Calculated properties

[LDA + Kubo-Greenwood on PBEsol geometries] TaC (tantalum carbide) [Fm-3m, cubic], randomly placed Cl atoms on C sites, concentration 24% on the carbon sublattice, 12.0 per 100 sites overall, frozen ions, orientationally averaged (remark: not checked against measurements; the lattice partly rebuilt itself on relaxing; a cell changed shape, which a film might not allow; not fully relaxed): ρ_0 = 142 μΩ·cm, residual resistivity per unit defect concentration = 12 μΩ cm per % of sites
[PBEsol on r2SCAN+rVV10 geometries] aluminum vacancy located in the (21-30) 180° domain wall of wurtzite-structure AlN, IDB* structure, kink-kink separation 2.5 cells, kink-mediated wall motion using the existing kinks, defect charge state q = -3, areal density 1/(82 Å²) on the wall (remark: not checked against measurements; a lower path may be missing; uncorrected for its images' field, which can attract the wall): domain-wall step barrier through the defect, easier direction = 0.248 eV, E_a for the wall step through the defect, harder direction = 0.258 eV, overall activation energy for the domain wall to cross the defect, easier direction = 1.547 eV, maximum cumulative energy rise as the domain wall passes the defect, harder direction = 1.741 eV
[PBE0-D3(BJ)//ωB97X-D3(BJ)] process SiClI3(g) + e⁻ → SiClI2(g) + I⁺(g) + 2e⁻ (remark: not checked against measurements): E_th (thermochemical, 0 K) = 13.22 eV
[r2SCAN+rVV10] bulk cobalt [P63/mmc], etch reaction Co(s) + 3 CO(g) → Co(CO)3(g): overall reaction energy per removed atom = -0.56 eV